{"formula": "Pd3Ni", "sg": "Pnnm", "xc": "r2SCAN meta-GGA", "magnetic moment [μB per atom]": 0.51}
{"formula": "LuCsSe2", "sg": "P6_3/mmc", "xc": "r2SCAN+rVV10", "electron effective mass [electron masses]": 0.45}
{"formula": "Sn3AlTi2", "sg": "Amm2", "case": "119Sn nuclear gamma resonance (NGR) spectrum", "xc": "r2SCAN meta-GGA", "mean isomer shift against CaSnO3 or SnO2 [mm/s]": 1.93}
{"formula": "SnRhSr2O6", "sg": "P2_1/c", "xc": "r2SCAN meta-GGA", "field gradient Vzz (Sn) [×10²¹ V/m²]": -3.58, "field gradient's asymmetry (Sn)": 0.36}
{"formula": "ordered Cs1.5K0.5MnCl4", "sg": "P-3m1", "xc": "r2SCAN+U+rVV10", "electrons per atom (filled shells, Cs 5p)": 6.0, "band centre from the valence band top (filled shells, Cs 5p) [eV]": -6.76, "electrons per atom (filled shells, K 3p)": 6.0, "band centre from the valence band top (filled shells, K 3p) [eV]": -11.71, "electrons per atom (filled shells, Mn 3d)": 5.2, "band centre from the valence band top (filled shells, Mn 3d) [eV]": -2.25}
{"formula": "IrCdRbCl6", "sg": "P312", "xc": "r2SCAN+rVV10", "gap slope with pressure [meV/GPa]": -4.3, "computed gap slope with log volume [eV]": 0.08, "computed least direct gap slope with log volume [eV]": -0.19, "hydrostatic bulk modulus [GPa]": 19.3}
{"formula": "Nb2NiSn", "sg": "P4/mmm", "xc": "r2SCAN meta-GGA", "states at the Fermi level [per eV per atom]": 0.84}
{"formula": "Ir3Ca2As4", "sg": "Fmmm", "xc": "r2SCAN meta-GGA", "unscreened plasma energy of free electrons [eV]": 2.56, "least unscreened plasma energy over polarisations [eV]": 2.14, "lowest plasmon [eV]": 18.57, "sunlight absorbed by an opaque piece [%]": 55, "daylight through a 10 nm film [%]": 24, "width of hyperbolic range [eV]": 0.00}